Calculated properties

According to strained cells' stresses (r2SCAN+rVV10), SnCs4Te4 in I-42m (temperature: 300, carriers: electrons, doping: 19) has a longitudinal elastic constant cl (input to AMSET) of 19 GPa.
At the r2SCAN meta-GGA level, MgCs6Ge6Si2 in Fmm2 (temperature: 300, carriers: electrons, doping: 19) shows a longitudinal elastic constant cl (input to AMSET) of 23 GPa.